When a Hf atom (bonded to 3 N and 5 C) of intact adsorbed HfCp(NMe2)3 on hydroxylated anatase TiO2(001) surface (4.7 terminal OH/nm²) (adsorbate coverage of 0.78 per nm²) is calculated with r²SCAN+rVV10 (remark: the real surface's full reconstruction is left out; at best metastable, as a reacted form is lower), the smallest bond length d(Hf–N) is 2.03 Å, the Hf-N bond length (max) is 2.21 Å, the smallest bond length d(Hf–C) is 2.48 Å, the Hf-C bond length (max) is 2.55 Å and the height along the surface normal, measured from the adsorbate-free slab's topmost heavy atom is 2.6 Å.